Simulation summary

1. RuRh2Pt3 [P21/m]: DFT (r2SCAN) electrons per atom (filled shells, Ru 4d) 7.1, band centre from the Fermi level (filled shells, Ru 4d) -3.03 eV, electrons per atom (filled shells, Rh 4d) 8.2, band centre from the Fermi level (filled shells, Rh 4d) -2.97 eV, electrons per atom (filled shells, Pt 5d) 8.8, band centre from the Fermi level (filled shells, Pt 5d) -3.95 eV
2. SrAg2SnSe2S2 [C2]: r²SCAN+rVV10 electrons per atom (filled shells, Ag 4d) 9.8, band centre from the valence band top (filled shells, Ag 4d) -4.44 eV, electrons per atom (filled shells, Sn 5s) 1.2, band centre from the valence band top (filled shells, Sn 5s) -9.67 eV, electrons per atom (filled shells, Sn 5p) 2.0, electrons per atom (filled shells, Se 4p) 4.8
3. C15H23NO [C2]: r²SCAN+rVV10 electrons per atom (filled shells, N 2p) 3.5, band centre from the valence band top (filled shells, N 2p) -3.20 eV
4. KLiPu2Te4 [Cmcm]: r²SCAN+rVV10 electrons per atom (filled shells, K 3p) 6.0, band centre from the valence band top (filled shells, K 3p) -13.93 eV, electrons per atom (filled shells, Pu 6d) 2.1, electrons per atom (filled shells, Pu 5f) 5.3, band centre from the valence band top (filled shells, Pu 5f) -0.85 eV, electrons per atom (filled shells, Te 5s) 1.6
5. Rb$_2$BO$_3$ [P6$_3$/mmc, #194]: DFT (r2SCAN) electrons per atom (filled shells, Rb 4p) 6.0, band centre from the valence band top (filled shells, Rb 4p) -9.03 eV, electrons per atom (filled shells, B 2p) 1.0, band centre from the valence band top (filled shells, B 2p) -3.13 eV, electrons per atom (filled shells, O 2p) 4.9, band centre from the valence band top (filled shells, O 2p) -1.71 eV
6. CrI2 [C2/m]: r²SCAN+U+rVV10 electrons per atom (filled shells, Cr 3d) 4.7, band centre from the valence band top (filled shells, Cr 3d) -1.86 eV, electrons per atom (filled shells, I 5p) 5.4, band centre from the valence band top (filled shells, I 5p) -2.71 eV
7. TlNiUS$_3$ [Cmcm, #63]: DFT (r2SCAN) electrons per atom (filled shells, Tl 6s) 1.9, band centre from the Fermi level (filled shells, Tl 6s) -5.11 eV, electrons per atom (filled shells, Tl 6p) 0.8, electrons per atom (filled shells, Ni 3d) 8.7, band centre from the Fermi level (filled shells, Ni 3d) -1.77 eV, electrons per atom (filled shells, U 6d) 2.6
8. LiV$_2$O$_3$(PO$_4$) [P2$_1$, #4]: r²SCAN+U electrons per atom (filled shells, V 3d) 2.9, band centre from the valence band top (filled shells, V 3d) -3.54 eV, electrons per atom (filled shells, P 3p) 1.0, band centre from the valence band top (filled shells, P 3p) -6.74 eV, electrons per atom (filled shells, O 2p) 5.0, band centre from the valence band top (filled shells, O 2p) -4.06 eV